According to r2SCAN meta-GGA, CsUTeO6 (Imma) has a shortest Te–O bond length of 1.91 Å, a shortest U–O bond length of 2.11 Å and a shortest Cs–O bond length of 3.34 Å.
According to r2SCAN+rVV10, Sn3TeSe2 (#71) has an E_f of -0.37 eV/atom.
According to r2SCAN meta-GGA, Pt4CuZnAl2 (#166) has a density of electronic states at εF of 0.41 per eV per atom.
At the r2SCAN meta-GGA level, La2Pd4GaSi3 (#115) shows an atomic volume of 18.6 Å³ per atom.
According to r2SCAN meta-GGA, Y3AgAu2In3 (#189) has a spectral width of the hyperbolic regime of 0.20 eV and an average interband ε₂ between 800 and 2500 nm of 32.
According to r2SCAN+U shifted to the HSE06 gap, KUTiO5 (#15) has a refractive index n at 8° from [100] (λ = 589 nm) of 1.91, an index of refraction along b at a wavelength of 589 nm of 1.97 and a n (λ = 589 nm, E nearly ⊥ ab) of 1.98.
According to r2SCAN meta-GGA, La3ZrP5 (P63/mcm) has an average volume of lanthanum atoms by Bader partitioning of 20.7 Å^3, an average volume of zirconium atoms by Bader partitioning of 13.1 Å^3 and an average volume of phosphorus atoms by Bader partitioning of 25.4 Å^3.
At the r2SCAN+rVV10 level, C16H11OCl (P1) shows a shortest C–H bond length of 1.08 Å, a shortest C–O bond length of 1.23 Å, a dNN(C–C) of 1.35 Å and a shortest C–Cl bond length of 1.74 Å.
According to r2SCAN meta-GGA, RbLa(NH2)4 (C2/c) has an absolute value of eQV_zz/h at the lanthanum nucleus of 20.4 MHz and a highest nuclear quadrupole resonance frequency of lanthanum of 3.92 MHz.
At the r2SCAN+rVV10 level, Pd3Te4 (#227) (remark: metallic, and in good metals electrons carry most of the heat) shows a Wiedemann–Franz estimate of the electron thermal conductivity in r2SCAN at 300 K of 18 W/(m·K), a bulk/shear modulus ratio of 5.41, a longitudinal acoustic velocity of 3.69 km/s, a shear sound velocity of 1.42 km/s, an average sound velocity of 1.61 km/s, a θ_Debye of 164 K and a κ_min of 0.42 W/(m·K).
At the HSE06 hybrid DFT level, K2Ga3 (#139) shows a calculated bandgap energy of 0.72 eV.
At the r2SCAN+U level, BaSnVF6 (#1) shows a bulk/shear modulus ratio of 2.33, a longitudinal acoustic velocity of 3.55 km/s, a shear sound velocity of 1.85 km/s, an average sound velocity of 2.07 km/s, a θ_Debye of 249 K and a κ_min of 0.66 W/(m·K).
At the r2SCAN meta-GGA level, TbWC2 (#62) shows a real dielectric function ε1(633 nm) of 5.4 and an imaginary permittivity ε″ at 633 nm of 19.
At the HSE06 hybrid DFT level, Na2Nb2Se3S (#156) shows a calculated bandgap energy of 1.00 eV.
According to r2SCAN meta-GGA, Ti5NbGa4 (P4/mmm) has a net spin moment of 0.10 μ_B/atom.
According to r2SCAN meta-GGA, Hf2Ti3Si4 (#14) has an absorption cross section per particle volume (C_abs/V) for a small sphere immersed in water, 400 to 700 nm of 14 μm²/μm³ and an absorption cross section per particle volume (C_abs/V) for a small sphere immersed in water, 700 to 1350 nm of 5.9 μm²/μm³.
According to r2SCAN meta-GGA, trititanium aluminide (Ti3Al) (#223) has an interband part of Im ε(ω) at a photon energy of 0.5 eV of 99, an interband part of Im ε(ω) at a photon energy of 0.75 eV of 55, an interband part of Im ε(ω) at a photon energy of 1 eV of 50, an interband part of Im ε(ω) at a photon energy of 1.25 eV of 37, an interband part of Im ε(ω) at a photon energy of 1.5 eV of 31 and an interband part of Im ε(ω) at a photon energy of 2 eV of 21.
At the r2SCAN meta-GGA level, Mg6Ga3Sn (#14) shows a shortest Mg–Ga bond length of 2.72 Å, a dNN(Ga–Ga) of 2.74 Å and a shortest Mg–Sn bond length of 2.85 Å.
According to r2SCAN meta-GGA, Y2Pt7Al12 (#174) has a real dielectric function ε1(633 nm) of -0.90 and an imaginary permittivity ε″ at 633 nm of 18.
According to HSE06 hybrid DFT, SnP15 (P-1) has a calculated Eg (with SOC) of 0.00 eV.
At the r2SCAN meta-GGA level, Zr2Pt9Ga (#123) shows an absorption cross section per particle volume (C_abs/V) for a small sphere immersed in water, 400 to 700 nm of 8.2 μm²/μm³ and an absorption cross section per particle volume (C_abs/V) for a small sphere immersed in water, 700 to 1350 nm of 2.4 μm²/μm³.
According to r2SCAN+U, CsCo2PuCl8 (#155) has a shortest Co–Cl bond length of 2.20 Å, a shortest Pu–Cl bond length of 2.76 Å and a shortest Cs–Cl bond length of 3.71 Å.
According to r2SCAN meta-GGA, Ba2Zn3GaSn4 (#115) has a shear modulus μ of 24.5 GPa, a Young's modulus (Y) of 63.1 GPa, a Poisson ratio of 0.29, a volumetric mass density of 6.49 g/cm^3, a modulus of hydrostatic compression of 49.5 GPa and a universal anisotropy of 1.7.
According to r2SCAN meta-GGA, Ca2InF7 (#14) has an electron occupation of the 5s subshell per indium atom of 0.4, an occupied In 5s band center relative to the valence band maximum of -4.10 eV, an electron occupation of the 5p subshell per indium atom of 0.5, an occupied In 5p band center relative to the valence band maximum of -2.56 eV, an electron occupation of the 2p subshell per fluorine atom of 5.7 and an occupied F 2p band center relative to the valence band maximum of -1.37 eV.